| crystal | space group | system | method | result |
|---|---|---|---|---|
| CdSb4 (cadmium antimonide) | P21/c | - | PBE | mean density of states in a window of roughly ±0.2 eV centred on EF 0.087 states/eV per atom |
| CrTiCN | R3m | -2% biaxial strain parallel to (0001) | optB88-vdW | mean density of states in a window of roughly ±0.2 eV centred on EF 0.732 states/eV per atom; mean magnitude of the group velocity on the Fermi surface 2.191 10⁵ m/s; spin polarisation near the Fermi level 40.32 % |
| B2NP | P-3m1 | - | PBEsol | mean density of states in a window of roughly ±0.2 eV centred on EF 0.276 states/eV per atom; mean magnitude of the group velocity on the Fermi surface 9.977 10⁵ m/s |
| intermetallic SrIn2Al2 | Imm2 | - | PBEsol | mean density of states in a window of roughly ±0.2 eV centred on EF 0.273 states/eV per atom |
| ZrSiGe2 | P3m1 | - | WC | mean density of states in a window of roughly ±0.2 eV centred on EF 0.491 states/eV per atom; mean magnitude of the group velocity on the Fermi surface 2.056 10⁵ m/s |
| Ta2TiVSi4 (tantalum titanium vanadium silicide) | P2/m | - | PBE | mean density of states in a window of roughly ±0.2 eV centred on EF 0.677 states/eV per atom |
| WMo | Pmmm | - | PW91 | mean density of states in a window of roughly ±0.2 eV centred on EF 0.524 states/eV per atom |
| AgCrSeTe | R3m | +3% biaxial strain parallel to (0001) | PBEsol | mean density of states in a window of roughly ±0.2 eV centred on EF 0.480 states/eV per atom; mean magnitude of the group velocity on the Fermi surface 3.280 10⁵ m/s; spin polarisation near the Fermi level 99.63 %; maximum local spin moment 2.926 μB; energy relative to the unstrained structure 10.41 meV/atom; average in-plane normal stress (+ tensile, − compressive) 2.181 GPa |
| RhIrO4 | Cmmm | - | r²SCAN | mean density of states in a window of roughly ±0.2 eV centred on EF 0.513 states/eV per atom |
| PdNiGe2 (palladium nickel germanide) | P21/m | +1.5% biaxial strain parallel to (001) | PBEsol | mean density of states in a window of roughly ±0.2 eV centred on EF 0.299 states/eV per atom |
| intermetallic TaRu3 | Pm-3m | ε = +1.5% along [110], all other strain components zero | LAK | mean density of states in a window of roughly ±0.2 eV centred on EF 1.129 states/eV per atom; mean magnitude of the group velocity on the Fermi surface 4.723 10⁵ m/s; energy relative to the unstrained structure 4.259 meV/atom; uniaxial stress (+ tensile, − compressive) 6.239 GPa |
| Mo3SiC4 | P-43m | fixed Sn3SiC4 cell | PBE | mean density of states in a window of roughly ±0.2 eV centred on EF 0.782 states/eV per atom |
| ThPt2Si2 (thorium platinum silicide) | P4/nmm | -1% biaxial strain parallel to (001) | r²SCAN | mean density of states in a window of roughly ±0.2 eV centred on EF 0.307 states/eV per atom; energy relative to the unstrained structure 2.547 meV/atom; average in-plane normal stress (+ tensile, − compressive) -2.415 GPa |
| NiAs-type TiSb | P63/mmc | - | LAK | mean density of states in a window of roughly ±0.2 eV centred on EF 0.773 states/eV per atom |
| HfNb2MoN4 (hafnium niobium molybdenum nitride) | P2/m | +1% biaxial strain parallel to (001) | optB88-vdW | mean density of states in a window of roughly ±0.2 eV centred on EF 0.288 states/eV per atom |
| WSiC2 | R3m | - | WC | mean density of states in a window of roughly ±0.2 eV centred on EF 0.393 states/eV per atom; mean magnitude of the group velocity on the Fermi surface 3.424 10⁵ m/s |